{"compound": "dissociation of adsorbed W(CH3)6 into adsorbed W(CH3)5 and CH3 on the Si-terminated (112) surface of tetragonal WSi2 carrying 3.2 N(CH3)2 per nm²", "system": "in-plane cell area 1.24 nm²", "method": "rev-vdW-DF2", "W-C distance in the transition state (breaking bond) [Å]": 2.42, "magnitude of the transition state's imaginary frequency (rigid slab) [cm-1]": 401, "net Bader charge on the adsorbate in the transition state [e]": -0.14, "zero-point correction to the forward barrier [eV]": -0.04}